DFT results

Compound & Space group & Functional & Result \\
\hline
YCrO$_{4}$ & P2$_{1}$/c, #14 & r2SCAN+U shifted to the HSE06 gap & long-wavelength limit of the optical refractive index n$_{∞}$ 2.15; electronic contribution to the dielectric constant 4.64; index of refraction at 589 nm 2.30; long-wavelength birefringence 0.144; optical anisotropy Δn (589 nm) 0.161; direct optical absorption onset E$_{onset}$ at 1 μm⁻¹ 2.32 eV \\
YSc$_{2}$Al$_{6}$ & P6/mmm, #191 & r²SCAN & reflectance at 450 nm 53 %; reflectance at 550 nm 49 %; reflectance at 633 nm 53 %; reflectance at 650 nm 53 % \\
TaPt$_{6}$Cu & P4/mmm, #123 & r²SCAN & ρλ figure of merit along the worst transport axis 12.4 ×10⁻¹⁶ Ω m² \\
LiRhSn$_{4}$ & I4/mcm, #140 & r²SCAN & reflectance at 450 nm 59 %; reflectance at 550 nm 60 %; reflectance at 633 nm 63 %; reflectance at 650 nm 63 % \\
PdPt$_{5}$As & P4/mmm, #123 & r²SCAN & ρλ figure of merit along the worst transport axis 9.07 ×10⁻¹⁶ Ω m² \\
LaPdPt & Imma & r²SCAN & free-carrier plasma frequency 3.32 eV; √⟨v_F²⟩ 4.62 ×10⁵ m/s; ρ·λ 21.6 ×10⁻¹⁶ Ω m²; minimum plasma frequency 3.25 eV; maximum plasma frequency 3.35 eV; ρλ product along the best axis 21.4 ×10⁻¹⁶ Ω m² \\
K$_{2}$Na$_{4}$Fe$_{2}$O$_{5}$ & P4$_{2}$/mnm, #136 & r2SCAN+U & effective hole mass parallel to the ab plane 10 m_e; hole effective mass along [001] 6.9 m_e \\
YScIn$_{2}$ & Pmmm, #47 & r²SCAN & closest In–In contact distance 3.13 angstrom; minimum scandium–indium bond distance d$_{min}$ 3.14 angstrom; minimum yttrium–indium bond distance d$_{min}$ 3.28 angstrom \\
PbNiPuO$_{6}$ & P-31c, #163 & r2SCAN+U & calculated smallest direct band-gap energy E$_{g}$,dir 1.14 eV; calculated E$_{g}$^SOC 0.87 eV \\
C14 Laves phase SmRu$_{2}$ & - & r²SCAN & real part of the relative permittivity at 633 nm -6.3; imaginary part of the dielectric function at 633 nm 38 \\
Sr10Mg5W2Mo3O30 & C2/m & r²SCAN & E above hull 0.0 meV per atom; cohesive energy per atom 5.84 eV/atom; crystal density 5.75 g/cm^3; E$_{form}$ (SOC) -2.944 eV/atom \\
InNbO$_{4}$ & Pnc2, #30 & r2SCAN shifted to the HSE06 gap & refractive index at 589 nm for light polarized along a 2.24; index of refraction for b-polarized light (589 nm) 2.23; n (E ∥ c, λ = 589 nm) 2.10 \\